Calculated properties

According to HSE12s, the (110) face of Zr<sub>2</sub>Al<sub>3</sub> intermetallic (P4/m) (4.7-Å-thick slab) (remark: doubtful: it includes the strain energy of another functional's geometry) has a specific surface energy of 2.17 J/m².
At the r2SCAN level, the (110) face of Ti<sub>5</sub>Mn<sub>4</sub>Co intermetallic (P4/mmm) (6.2-Å-thick slab) (remark: doubtful) shows a specific surface energy of 2.06 J/m².